isolated neutral Mg–Ta atom pair, lowest electronic state found, relative to the separate atoms; scalar-relativistic MP2 (remark: not checked against measurements; lacks spin-orbit coupling, which matters here); interatomic potential at 1.5 Å: 15.47 eV; interatomic potential at 1.6 Å: 11.26 eV; interatomic potential at 1.8 Å: 5.885 eV; interatomic potential at 2 Å: 2.886 eV; interatomic potential at 2.4 Å: 0.522 eV; interatomic potential at 2.6 Å: -0.019 eV
an isolated pair of neutral Cl and Lu atoms, lowest electronic state found, relative to the separate atoms; scalar-relativistic LDA (remark: not checked against measurements); interatomic potential at 0.7 Å: 520.0 eV; interatomic potential at 0.8 Å: 318.9 eV; interatomic potential at 0.9 Å: 197.8 eV; interatomic potential at 1 Å: 123.7 eV; interatomic potential at 1.1 Å: 79.22 eV; interatomic potential at 1.2 Å: 51.54 eV
an isolated pair of neutral Te and La atoms, lowest electronic state found, relative to the separate atoms; scalar-relativistic CCSD(T) (remark: not checked against measurements); interatomic potential at 1.5 Å: 54.74 eV; interatomic potential at 1.6 Å: 38.26 eV; interatomic potential at 2 Å: 5.683 eV; interatomic potential at 2.2 Å: -0.190 eV; interatomic potential at 2.4 Å: -2.972 eV
isolated neutral Tc–Sn atom pair, lowest electronic state found, relative to the separate atoms; scalar-relativistic LDA (remark: not checked against measurements); interatomic potential at 0.35 Å: 8413.2 eV; interatomic potential at 0.4 Å: 5768.3 eV; interatomic potential at 0.45 Å: 4134.1 eV; interatomic potential at 0.5 Å: 3066.9 eV; interatomic potential at 0.6 Å: 1755.0 eV; interatomic potential at 0.7 Å: 1009.8 eV
isolated neutral Be–Sc atom pair, lowest electronic state found, relative to the separate atoms; scalar-relativistic LDA (remark: not checked against measurements); interatomic potential at 0.3 Å: 860.1 eV; interatomic potential at 0.35 Å: 593.6 eV; interatomic potential at 0.4 Å: 423.9 eV; interatomic potential at 0.45 Å: 313.1 eV; interatomic potential at 0.5 Å: 238.7 eV; interatomic potential at 0.6 Å: 147.8 eV
isolated neutral Al–Cl atom pair, lowest electronic state found, relative to the separate atoms; scalar-relativistic PBE0 (remark: not checked against measurements); interatomic potential at 0.4 Å: 1080.5 eV; interatomic potential at 0.45 Å: 797.7 eV; interatomic potential at 0.5 Å: 587.7 eV; interatomic potential at 0.6 Å: 336.4 eV; interatomic potential at 0.7 Å: 206.5 eV; interatomic potential at 0.8 Å: 134.4 eV
isolated neutral Cl–V atom pair, lowest electronic state found, relative to the separate atoms; scalar-relativistic CCSD(T) (remark: not checked against measurements); interatomic potential at 1.2 Å: 29.49 eV; interatomic potential at 1.3 Å: 18.22 eV; interatomic potential at 1.4 Å: 10.59 eV
isolated neutral Sb–W atom pair, lowest electronic state found, relative to the separate atoms; scalar-relativistic LDA (remark: not checked against measurements; lacks spin-orbit coupling, which matters here); interatomic potential at 1.8 Å: 5.624 eV; interatomic potential at 2 Å: -1.000 eV; interatomic potential at 2.2 Å: -3.559 eV; interatomic potential at 2.4 Å: -4.162 eV
isolated neutral Mo–Ta atom pair, lowest electronic state found, relative to the separate atoms; scalar-relativistic r2SCAN (remark: not checked against measurements; lacks spin-orbit coupling, which matters here); interatomic potential at 1.1 Å: 125.1 eV; interatomic potential at 1.2 Å: 73.66 eV; interatomic potential at 1.3 Å: 42.17 eV; interatomic potential at 1.4 Å: 22.80 eV; interatomic potential at 1.5 Å: 11.05 eV; interatomic potential at 1.6 Å: 4.189 eV
isolated neutral V–Os atom pair, lowest electronic state found, relative to the separate atoms; scalar-relativistic PBE0 (remark: not checked against measurements; lacks spin-orbit coupling, which matters here); interatomic potential at 1 Å: 125.9 eV; interatomic potential at 1.1 Å: 72.58 eV; interatomic potential at 1.2 Å: 40.62 eV; interatomic potential at 1.3 Å: 21.31 eV; interatomic potential at 1.4 Å: 9.952 eV; interatomic potential at 1.5 Å: 3.461 eV
isolated neutral B–Tl atom pair, lowest electronic state found, relative to the separate atoms; scalar-relativistic r2SCAN (remark: not checked against measurements; lacks spin-orbit coupling, which matters here); interatomic potential at 0.8 Å: 137.2 eV; interatomic potential at 0.9 Å: 84.74 eV; interatomic potential at 1 Å: 53.54 eV; interatomic potential at 1.1 Å: 34.26 eV; interatomic potential at 1.2 Å: 21.89 eV; interatomic potential at 1.3 Å: 13.75 eV
isolated neutral Ne–I atom pair, lowest electronic state found, relative to the separate atoms; scalar-relativistic Hartree-Fock (remark: not checked against measurements); interatomic potential at 3 Å: 0.096 eV
an isolated pair of neutral Be and Pb atoms, lowest electronic state found, relative to the separate atoms; scalar-relativistic r2SCAN (remark: not checked against measurements; lacks spin-orbit coupling, which matters here); interatomic potential at 1.4 Å: 10.59 eV; interatomic potential at 1.5 Å: 6.811 eV; interatomic potential at 1.6 Å: 4.125 eV; interatomic potential at 1.8 Å: 0.890 eV; interatomic potential at 2 Å: -0.633 eV; interatomic potential at 2.2 Å: -1.236 eV
isolated neutral I–Tl atom pair, lowest electronic state found, relative to the separate atoms; scalar-relativistic Hartree-Fock (remark: not checked against measurements); interatomic potential at 0.4 Å: 9131.2 eV; interatomic potential at 0.45 Å: 6418.3 eV; interatomic potential at 0.5 Å: 4674.0 eV; interatomic potential at 0.6 Å: 2641.8 eV; interatomic potential at 0.7 Å: 1545.5 eV; interatomic potential at 0.8 Å: 944.0 eV
isolated neutral Kr–Tc atom pair, lowest electronic state found, relative to the separate atoms; scalar-relativistic CCSD(T) (remark: not checked against measurements); interatomic potential at 1 Å: 194.1 eV; interatomic potential at 1.1 Å: 125.4 eV; interatomic potential at 1.2 Å: 82.28 eV; interatomic potential at 1.3 Å: 54.80 eV; interatomic potential at 1.4 Å: 36.68 eV; interatomic potential at 1.5 Å: 24.72 eV
isolated neutral P–Ca atom pair, lowest electronic state found, relative to the separate atoms; scalar-relativistic ωB97M-V (remark: not checked against measurements); interatomic potential at 1.6 Å: 6.774 eV; interatomic potential at 1.8 Å: 2.516 eV; interatomic potential at 2 Å: 0.357 eV; interatomic potential at 2.2 Å: -0.563 eV